DFT results

Within r2SCAN meta-GGA, ScRhPdZn (No. 216) is found to have a bare conduction-electron plasma energy E_p of 3.98 eV, a ħω of the lowest plasmon of 12.92 eV, a −ε_1/ε_2 at 633 nm of 0.23, a solar absorptivity of the opaque material of 41 %, a T_vis of a 10 nm film of 31 % and an absorptive part ε_2 of the interband dielectric function averaged from 800 to 2500 nm of 38.
Mg₂AuSn (No. 123) was studied in r2SCAN meta-GGA, where its bare conduction-electron plasma energy E_p equals 9.15 eV, its lowest principal unscreened plasma frequency equals 8.05 eV, its ħω of the lowest plasmon equals 12.18 eV, its −ε_1/ε_2 at 633 nm equals 2.2, its solar absorptivity of the opaque material equals 15 % and its T_vis of a 10 nm film equals 30 %.